Calculated properties

When the calcium nickel arsenide CaNiAs₂ (I4̄m2, No. 119) is calculated with r²SCAN, the mean Bader basin volume (Ca) is 13.3 Å³, the mean Bader basin volume (Ni) is 14.5 Å³ and the mean Bader basin volume (As) is 24.8 Å³.
We ran r2SCAN+rVV10 on the rubidium lanthanum cadmium sulfide RbLaCdS₃ (Cmcm, No. 63) and found that its mean Bader basin volume (Rb) is 28.8 Å³, its mean Bader basin volume (La) is 21.1 Å³, its mean Bader basin volume (Cd) is 19.3 Å³ and its mean Bader basin volume (S) is 34.7 Å³.
When CaGa₆ intermetallic (P4/mmm, No. 123) is calculated with r²SCAN, the mean Bader basin volume (Ca) is 14.5 Å³ and the mean Bader basin volume (Ga) is 20.8 Å³.
When NdPuN₂I (P2₁/m, No. 11) is calculated with r²SCAN, the mean Bader basin volume (Nd) is 19.8 Å³, the mean Bader basin volume (Pu) is 20.6 Å³, the mean Bader basin volume (N) is 15.6 Å³ and the mean Bader basin volume (I) is 47.7 Å³.
When FeCr2V3(PO4)6 (P1) is calculated with r2SCAN+U, the mean Bader basin volume (Fe) is 7.5 Å³, the mean Bader basin volume (Cr) is 8.8 Å³, the mean Bader basin volume (V) is 7.8 Å³, the mean Bader basin volume (P) is 2.8 Å³ and the mean Bader basin volume (O) is 14.7 Å³.
We ran r²SCAN on the barium molybdenum selenide BaMo₆Se₆ (P6̄, No. 174) and found that its mean Bader basin volume (Ba) is 26.7 Å³, its mean Bader basin volume (Mo) is 14.7 Å³ and its mean Bader basin volume (Se) is 31.9 Å³.
When C10H18CdN4O8 (C2/m) is calculated with r2SCAN+rVV10, the mean Bader basin volume (N) is 13.1 Å³, the mean Bader basin volume (H) is 3.8 Å³, the mean Bader basin volume (Cd) is 15.1 Å³, the mean Bader basin volume (C) is 8.5 Å³ and the mean Bader basin volume (O) is 17.4 Å³.
When the thallium manganese bromide TlMn₃Br₈ (R3̄m, No. 166) is calculated with r2SCAN+U+rVV10, the mean Bader basin volume (Tl) is 23.3 Å³, the mean Bader basin volume (Mn) is 12.5 Å³ and the mean Bader basin volume (Br) is 34.9 Å³.